First-principles data

According to r²SCAN, tetragonal PdNiGe [P4/nmm] (+0.5% uniaxial strain along [110]) has a density of states within about 0.2 eV of the Fermi level of 0.162 states/eV per atom, an energy relative to the unstrained cell of 0.208 meV/atom and a uniaxial stress, positive in tension of 0.988 GPa.
At the LDA (VWN) level, GaSi2Ge [R3m] shows a density of states within about 0.2 eV of the Fermi level of 0.384 states/eV per atom and a mean Fermi velocity of 10.09 10⁵ m/s.
According to r²SCAN, rock-salt GaAs [Fm-3m] has a density of states within about 0.2 eV of the Fermi level of 0.523 states/eV per atom and a mean Fermi velocity of 9.228 10⁵ m/s.
According to TM, cubic RuCu2Al [F-43m] has a density of states within about 0.2 eV of the Fermi level of 0.381 states/eV per atom and a mean Fermi velocity of 4.885 10⁵ m/s.
At the GGA-PBEsol level, monoclinic InGa2BSb4 [Pm] (+3% biaxial strain in the (001) plane) (remark: doubtful: the average over energy may be far from the value at the Fermi level itself, and can even change the other way) shows a density of states within about 0.2 eV of the Fermi level of 0.084 states/eV per atom.
According to HSE, tetragonal Au2NiIn [I-4m2] (on the lattice of Au2AgIn) has a density of states within about 0.2 eV of the Fermi level of 0.289 states/eV per atom, a spin polarisation near the Fermi level of -8.63 % and a largest spin moment on one atom of 0.995 μB.
According to optPBE-vdW, Mo2CuGa [Pmmm] has a density of states within about 0.2 eV of the Fermi level of 0.548 states/eV per atom and a mean Fermi velocity of 5.303 10⁵ m/s.
According to r²SCAN, hexagonal TaRhNi [P6_3/mmc] (remark: doubtful) has a density of states within about 0.2 eV of the Fermi level of 0.381 states/eV per atom.